Calculated properties

Task: estimate the ωB97M-V//ωB97X-D3(BJ) result for the post-reactive complex for Nb(CH₃O)₅ + Al(CH₃)₃ → Nb(CH₃O)₄(CH₃) + Al(CH₃O)(CH₃)₂ (ligand exchange, gas phase) (spin singlet) (remark: not checked against measurements).
Answer: 298 K enthalpy referenced to the isolated reactants -188.7 kJ/mol

Task: estimate the r2SCAN + Landauer transport result for the Σ27 (115)[1-10] symmetric tilt grain boundary in bcc Mo (remark: this method missed its lab check; may not be converged).
Answer: RA product 0.816 fΩ m², mean reflection coefficient for electrons 50.2 % and Landauer conductance divided by cross-sectional area 0.6153 ×10¹⁵ S/m²

Q: What does LAK + Landauer transport give for the hcp Ru(0001) / Si-terminated fluorite CoSi2(111) junction (lower crystal first, 13:7 ratio of surface cells, max. strain 1%, 5° between close-packed directions of adjacent crystals) (remark: the same calculation in r2SCAN missed its lab check on sharp joins of pure metals; an idealized interface)?
A: The RA product is 1.69 fΩ m², the average reflection probability R for electrons incident from the lower Ru side is 77.1 %, the average reflection probability of electrons arriving from the overlying CoSi₂ is 53.1 % and the Landauer conductance divided by cross-sectional area is 0.3847 ×10¹⁵ S/m².

Q: What does ωB97X-D3(BJ) give for gaseous Ir(Me-amd)(C2H4)2 (name: (N,N'-dimethylacetamidinato)bis(ethylene)iridium)?
A: The center-to-ligand d_min(Ir–N) is 2.081 angstrom, the longest center-to-ligand Ir–N distance is 2.086 angstrom, the center–ligand internuclear distance R(Ir–C) is 2.097 angstrom, the C2H4-Ir-C2H4 angle is 96 degrees, the smallest C2H4-Ir-N angle is 100 degrees and the largest C2H4-Ir-N angle is 164 degrees.

Task: estimate the ωB97M-V//ωB97X-D3(BJ) result for gaseous RuMe(CO)2⁻ (anion of: dicarbonyl(methyl)ruthenium).
Answer: 2S+1 (ground state) 1

Task: estimate the DFT-r2SCAN result for Si substituting for Ti at the coincidence interface of C54 TiSi2(001) with Ti-terminated TiN(111) (1 antisite per 1.38 nm², 7:19 surface-cell coincidence, twist 4.2°, TiN strain -3.1% and -3.6%, axes set so that a < b < c) (remark: not checked against measurements; an idealized interface, with no sites tried inside the TiN; the host has moments that may be an artifact; the interface was relaxed in a higher electronic state).
Answer: minimum segregation energy over all sites, relative to a substitutional site in bulk TiSi₂ (negative if bound) -3.30 eV

Task: estimate the B2GP-PLYP-D3(BJ)//ωB97X-D3(BJ) result for the gas-phase dissociative ionization e⁻ + SiMe2(NCO) → SiMe(NCO)⁺ + CH3 + 2 e⁻ (remark: not checked against measurements).
Answer: thermochemical onset at 0 K 10.62 eV

Task: estimate the LAK + Boltzmann transport with a constant mean free path result for LuPdSn in P6̄2m, no. 189 (structure optimized with r2SCAN) (remark: the same calculation in r2SCAN missed its lab check; so anisotropic that a polycrystal's value can lie far from the mean).
Answer: apparent carrier density 1/(e·abs(⟨R_H⟩)) at 295 K 0.678 ×10²² cm⁻³ and ratio of Hall mobility to mean free path (in nm) at 295 K 4.22 cm²/(V s)